Computed values

| crystal | system | theory | remark | result |
|---|---|---|---|---|
| Si(100)-(2×1):H with H–Si–Si–H dimers | S atom (in F2S; bonded to 2 F, and to 2 Si of the surface) of reacted SF4 (split into F2S (on Si) and 2 × F (on Si)), adsorbed at an areal density of 0.85/nm² | r2SCAN+rVV10 | other products may be lower | d(S–F) 1.76 angstrom; shortest S–Si bond length to the surface 2.28 angstrom; longest S–Si bond length to the surface 2.29 angstrom; z − z(top heavy atom of the adsorbate-free surface) -1.8 angstrom |
| clean W(110) surface | S atom (in FS; bonded to F, and to 3 W of the surface) of reacted SF6 (split into FS (on W) and 5 × F (on W)), adsorbed at an areal density of 0.88/nm² | r2SCAN+rVV10 | other products may be lower | d(S–F) 1.72 angstrom; shortest S–W bond length to the surface 2.40 angstrom; longest S–W bond length to the surface 2.41 angstrom; z − z(top heavy atom of the adsorbate-free surface) 1.7 angstrom |